First-principles data

| formula | symmetry | method | harmonic mean of the directional hole effective masses [m₀] |
|---|---|---|---|
| HfK₂I₆ | #148 | TASK | 0.697 |
| Sn₂CaBaTe₄ | #10 | r2SCAN | 0.264 |
| Zn₂HgBeMg₂Te₆ | #5 | SCAN+rVV10 | 0.295 |
| SnAg₂CdS₄ | #82 | r2SCAN | 0.397 |